Computed values

Si(100)-2×1 surface saturated with H–Si–Si–NH2 dimers, all oriented the same way within a row, surface Si atom (bonded to N and 2 Si, and to O of the adsorbate; 1.5 Å below the adsorbate-free surface's top heavy atom) beside reacted hexafluoroacetylacetone (enol) (inserted into a surface Si-Si bond), θ = 0.85 nm⁻² / r2SCAN ΔSCF on r2SCAN+rVV10 geometries (remark: its lab check passed, but had no case like this; other products may be lower) / EB(Si 2p3/2) (adsorbate-free surface E_vac = 0, calibrated to one experimental line): 104.91 eV / binding energy offset of the silicon 2p3/2 photoemission peak from the substrate's own peak: 1.66 eV / initial-state contribution to the Si 2p3/2 core-level shift relative to the substrate peak: 0.98 eV / final-state contribution to the Si 2p3/2 core-level shift relative to the substrate peak: 0.68 eV
bare β-Si3N4(10-10), surface Si atom (bonded to 3 N, and to Ru of the adsorbate; 0.5 Å above the adsorbate-free surface's top heavy atom) beside intact adsorbed RuCp2, coverage 0.76 per nm² / PBEsol ΔSCF on r2SCAN+rVV10 geometries (remark: its lab check passed, but had no case like this) / EB(Si 2p3/2) (adsorbate-free surface E_vac = 0, calibrated to one experimental line): 107.40 eV / binding energy offset of the silicon 2p3/2 photoemission peak from the substrate's own peak: 0.13 eV